crystal, case, theory, remark, result
amorphous oxide of Ga and Zn in the atomic ratio 5:1, "O atom (bonded to 3 Ga; 2.64 Å from the defect) at an O vacancy (charge +2; the missing O was bonded to 3 Ga; nearest metals Ga at 1.8 Å, Ga at 1.9 Å, Ga at 2.6 Å, Ga at 3.2 Å and Ga at 3.3 Å)", HSE06 on r²SCAN geometries, such values missed their lab check; a learned potential made the glass; includes a lasting rearrangement of the glass, C_Q(¹⁷O) 5.90 MHz
amorphous oxide of In and Zn in the atomic ratio 1:2, "O atom (bonded to 1 In and 3 Zn; 3.13 Å from the defect) at an O vacancy holding one H (charge +1; as H on metal; the missing O was bonded to 2 In and 2 Zn; nearest metals Zn at 1.9 Å, In at 2.3 Å, Zn at 2.6 Å, In at 2.7 Å and Zn at 3.1 Å)", HSE06 on r²SCAN geometries, such values missed their lab check; a learned potential made the glass, C_Q(¹⁷O) -3.30 MHz
amorphous In-Ga-Zn oxide (In:Ga:Zn = 1:1:4), "O atom (bonded to 1 In and 3 Zn; 3.17 Å from the defect) at an O vacancy with one H 3.8 Å away (charge -1; as H on metal; the missing O was bonded to 1 In, 1 Ga and 2 Zn; the metals nearest to the vacant site are Zn at 1.6 Å, In at 1.6 Å, Zn at 2.1 Å, Zn at 2.4 Å and Ga at 2.9 Å)", r²SCAN, "such values missed their lab check; a learned potential made the glass; it may ionize in a larger cell; metals trap two of the electrons, and in HSE06 such forms are almost never as stable as charge +1", C_Q(¹⁷O) 3.06 MHz; quadrupole asymmetry parameter η 0.40
non-crystalline In–Ga–Zn oxide with [In]:[Ga]:[Zn] = 1:4:1, "O atom (bonded to 2 In and 1 Ga at 1.86 to 2.10 Å), undefected host, quenched structure no. 8", r²SCAN, such values missed their lab check; a learned potential made the glass, C_Q(¹⁷O) 6.55 MHz; quadrupole asymmetry parameter η 0.57
amorphous oxide of In and Zn in the atomic ratio 2:1, "O atom (of a hydroxyl; neighbours In at 2.21 Å (which has 5 O), In at 2.25 Å (6 O), In at 2.45 Å (6 O); H at 0.975 Å; 0.98 Å from the defect) at interstitial H (charge +1; as a hydroxyl; nearest metals In at 2.6 Å, In at 2.6 Å, In at 2.6 Å, In at 2.7 Å and Zn at 2.8 Å)", LAK on r²SCAN geometries, such values missed their lab check; a learned potential made the glass; includes a lasting rearrangement of the glass, C_Q(¹⁷O) -6.72 MHz; quadrupole asymmetry parameter η 0.28
amorphous oxide of In and Ga in the atomic ratio 1:5, "O atom (bonded to 3 Ga; 2.93 Å from the defect) at an O vacancy holding one H (charge +1; as H on metal; the missing O was bonded to 3 Ga; nearest metals Ga at 1.9 Å, Ga at 2.2 Å, Ga at 2.5 Å, Ga at 3.4 Å and Ga at 3.4 Å)", HSE06 on r²SCAN geometries, such values missed their lab check; a learned potential made the glass; includes a lasting rearrangement of the glass, C_Q(¹⁷O) 4.62 MHz
non-crystalline In–Ga–Zn oxide with [In]:[Ga]:[Zn] = 2:1:2, "O atom (bonded to 1 In, 1 Ga and 2 Zn; 3.20 Å from the defect) at an O vacancy (charge 0; the missing O was bonded to 2 Ga and 1 Zn; nearest metals Ga at 1.3 Å, Zn at 1.9 Å, Ga at 2.7 Å, Zn at 2.8 Å and In at 3.4 Å)", LAK on r²SCAN geometries, "such values missed their lab check; a learned potential made the glass; includes a lasting rearrangement of the glass; the sign means little, as η is near 1", C_Q(¹⁷O) -2.25 MHz
amorphous Ga2O3, "O atom (bonded to 3 Ga at 1.77 to 1.95 Å), defect-free, quenched sample 8", r²SCAN, such values missed their lab check; a learned potential made the glass, C_Q(¹⁷O) 5.44 MHz; quadrupole asymmetry parameter η 0.60
non-crystalline In–Ga–Zn oxide with [In]:[Ga]:[Zn] = 3:1:2, "O atom (bonded to 3 Ga; 2.55 Å from the defect) at an O vacancy with one H 2.0 Å away (charge -1; as H on metal; the missing O was bonded to 3 In; the metals nearest to the vacant site are In at 1.7 Å, In at 1.7 Å, In at 2.2 Å, Ga at 3.6 Å and Ga at 3.6 Å)", HSE06 on r²SCAN geometries, "such values missed their lab check; a learned potential made the glass; metals trap two of the electrons, and in HSE06 such forms are almost never as stable as charge +1", C_Q(¹⁷O) 6.17 MHz
non-crystalline In–Ga–Zn oxide with [In]:[Ga]:[Zn] = 5:1:3, "O atom (bonded to 3 In; 3.56 Å from the defect) at interstitial H (charge -1; as a hydroxyl; nearest metals Zn at 2.3 Å, Zn at 2.4 Å, In at 2.5 Å, Zn at 2.7 Å and Ga at 2.8 Å)", HSE06 on r²SCAN geometries, "such values missed their lab check; a learned potential made the glass; the structure isn't a minimum in HSE06; it may ionize in a larger cell; metals trap two of the electrons, and in HSE06 such forms are almost never as stable as charge +1; includes a lasting rearrangement of the glass", C_Q(¹⁷O) 4.80 MHz
amorphous In-Ga-Zn oxide (In:Ga:Zn = 4:1:1), "O atom (bonded to 2 In and 1 Ga; 2.55 Å from the defect) at interstitial H (charge -1; as H on metal; nearest metals Ga at 1.6 Å, In at 2.0 Å, In at 3.1 Å, In at 3.3 Å and In at 3.4 Å)", r²SCAN, such values missed their lab check; a learned potential made the glass; usually not the lowest form at this charge; includes a lasting rearrangement of the glass, C_Q(¹⁷O) 4.93 MHz; quadrupole asymmetry parameter η 0.61
amorphous oxide of Ga and Zn in the atomic ratio 2:1, "O atom (bonded to 3 Ga; to 4 Ga without the defect; 2.48 Å from the defect) at an O vacancy holding one H (charge +1; as H on metal; the missing O was bonded to 2 Ga and 1 Zn; nearest metals Ga at 1.6 Å, Zn at 1.9 Å, Ga at 2.1 Å, Zn at 3.4 Å and Zn at 3.7 Å)", HSE06 on r²SCAN geometries, such values missed their lab check; a learned potential made the glass, C_Q(¹⁷O) 4.14 MHz
amorphous oxide of In and Ga in the atomic ratio 2:1, "O atom (bonded to 1 In and 2 Ga; 2.56 Å from the defect) at interstitial H (charge -1; as H on metal; nearest metals Ga at 1.7 Å, In at 1.9 Å, In at 2.9 Å, In at 3.2 Å and Ga at 3.6 Å)", HSE06 on r²SCAN geometries, such values missed their lab check; a learned potential made the glass; usually not the lowest form at this charge, C_Q(¹⁷O) 6.44 MHz
amorphous oxide of Ga and Zn in the atomic ratio 1:2, "O atom (bonded to 2 Ga and 1 Zn; to 2 Ga and 2 Zn without the defect; 3.12 Å from the defect) at interstitial H (charge -1; as H on metal; nearest metals Ga at 1.5 Å, Ga at 2.6 Å, Zn at 2.9 Å, Zn at 3.0 Å and Ga at 3.1 Å)", HSE06 on r²SCAN geometries, such values missed their lab check; a learned potential made the glass; usually not the lowest form at this charge; includes a lasting rearrangement of the glass, C_Q(¹⁷O) 6.77 MHz
amorphous In-Ga oxide (In:Ga = 3:1), "O atom (bonded to 4 In; 3.66 Å from the defect) at an O vacancy holding two H (charge +2; as one H on metal and a hydroxyl; the missing O was bonded to 3 In and 1 Ga; nearest metals In at 2.1 Å, Ga at 2.2 Å, In at 2.2 Å, In at 2.5 Å and In at 3.4 Å)", HSE06 on r²SCAN geometries, such values missed their lab check; a learned potential made the glass, C_Q(¹⁷O) -1.92 MHz
non-crystalline In–Ga–Zn oxide with [In]:[Ga]:[Zn] = 1:3:6, "O atom (bonded to 1 In, 1 Ga and 2 Zn; to 1 Ga and 2 Zn without the defect; 3.56 Å from the defect) at interstitial H (charge -1; as a hydroxyl; nearest metals Zn at 2.5 Å, Zn at 2.6 Å, In at 2.7 Å, In at 2.8 Å and In at 3.1 Å)", r²SCAN, "such values missed their lab check; a learned potential made the glass; metals trap two of the electrons, and in HSE06 such forms are almost never as stable as charge +1", C_Q(¹⁷O) 3.05 MHz; quadrupole asymmetry parameter η 0.79
amorphous oxide of In and Zn in the atomic ratio 1:3, "O atom (bonded to 4 Zn; 3.52 Å from the defect) at an O vacancy (charge +2; the missing O was bonded to 1 In and 3 Zn; nearest metals Zn at 2.2 Å, Zn at 2.2 Å, In at 2.6 Å, Zn at 2.6 Å and Zn at 3.5 Å)", HSE06 on r²SCAN geometries, such values missed their lab check; a learned potential made the glass, C_Q(¹⁷O) 2.58 MHz
non-crystalline In–Ga–Zn oxide with [In]:[Ga]:[Zn] = 5:1:6, "O atom (bonded to 2 In and 1 Zn; 2.95 Å from the defect) at an O vacancy holding two H (charge +2; as one H on metal and a hydroxyl; the missing O was bonded to 2 In and 1 Ga; nearest metals Ga at 1.8 Å, In at 2.3 Å, In at 2.4 Å, Zn at 3.4 Å and Zn at 3.7 Å)", LAK on r²SCAN geometries, "such values missed their lab check; a learned potential made the glass; the sign means little, as η is near 1", C_Q(¹⁷O) 4.31 MHz
non-crystalline In–Ga–Zn oxide with [In]:[Ga]:[Zn] = 3:1:1, "O atom (bonded to 3 In and 1 Zn; 2.64 Å from the defect) at an O vacancy holding one H (charge +1; as H on metal; the missing O was bonded to 3 In and 1 Zn; nearest metals In at 2.1 Å, In at 2.2 Å, Zn at 2.2 Å, In at 2.4 Å and Ga at 2.9 Å)", r²SCAN, such values missed their lab check; a learned potential made the glass, C_Q(¹⁷O) 2.35 MHz; quadrupole asymmetry parameter η 0.59
non-crystalline In–Ga–Zn oxide with [In]:[Ga]:[Zn] = 3:2:1, "O atom (bonded to 2 In, 1 Ga and 1 Zn; 2.80 Å from the defect) at an O vacancy (charge 0; the missing O was bonded to 1 In, 1 Ga and 1 Zn; nearest metals Zn at 1.5 Å, Ga at 1.7 Å, In at 2.5 Å, In at 3.1 Å and Ga at 3.4 Å)", r²SCAN, such values missed their lab check; a learned potential made the glass, C_Q(¹⁷O) 1.32 MHz; quadrupole asymmetry parameter η 0.39
non-crystalline In–Ga–Zn oxide with [In]:[Ga]:[Zn] = 2:3:1, "O atom (bonded to 2 In, 1 Ga and 1 Zn at 1.90 to 2.40 Å), undefected host, quenched structure no. 8", HSE06 on r²SCAN geometries, such values missed their lab check; a learned potential made the glass, C_Q(¹⁷O) 3.98 MHz
amorphous oxide of In and Ga in the atomic ratio 1:1, "O atom (bonded to 1 In and 2 Ga; 3.00 Å from the defect) at an O vacancy holding one H (charge +1; as H on metal; the missing O was bonded to 1 In and 2 Ga; nearest metals Ga at 1.6 Å, In at 2.2 Å, Ga at 2.8 Å, In at 3.4 Å and Ga at 3.6 Å)", HSE06 on r²SCAN geometries, such values missed their lab check; a learned potential made the glass; includes a lasting rearrangement of the glass, C_Q(¹⁷O) 2.80 MHz
amorphous Ga-Zn oxide (Ga:Zn = 1:5), "O atom (of a hydroxyl; neighbours Zn at 1.98 Å (which has 4 O), Zn at 1.98 Å (4 O), Zn at 2.15 Å (5 O); H at 0.972 Å; 0.97 Å from the defect) at interstitial H (charge -1; as a hydroxyl; nearest metals Zn at 2.4 Å, Zn at 2.5 Å, Zn at 2.5 Å, Zn at 2.8 Å and Zn at 3.1 Å)", HSE06 on r²SCAN geometries, "such values missed their lab check; a learned potential made the glass; it may ionize in a larger cell; metals trap two of the electrons, and in HSE06 such forms are almost never as stable as charge +1", C_Q(¹⁷O) -6.30 MHz; quadrupole asymmetry parameter η 0.30
amorphous oxide of Ga and Zn in the atomic ratio 1:1, "O atom (bonded to 3 Zn at 1.90 to 1.95 Å), undefected host, quenched structure no. 5", r²SCAN, such values missed their lab check; a learned potential made the glass, C_Q(¹⁷O) 2.61 MHz; quadrupole asymmetry parameter η 0.66